DFT results

crystal  space group  system  method  barrier height for electron injection from InP (HSE06) [eV]  HSE06 hole injection barrier from InP [eV]  minimum band offset relative to InP (HSE06) [eV]
GeClF₃(112̄0) slab  R3m  against: InP  band alignment (HSE06, as a correction to r2SCAN+rVV10)  0.80  4.11  0.80